DFT results

O vacancy with added H near the interface of SiO2 on Si(001) (model 2), 0.8 Å from interface 1 on the Si side by DFT-r2SCAN (remark: one site in one model; the passivant doesn't stay bonded at the defect; includes a wider rearrangement of the stack; not checked against measurements) -> binding energy with respect to the hydrogen interstitial 7.0 Å deep in the silicon (positive when bound) for a Fermi level in the middle of the silicon band gap 0.92 eV, binding energy with respect to the hydrogen interstitial 7.0 Å deep in the silicon (positive when bound) for a Fermi level at the silicon conduction band edge 0.98 eV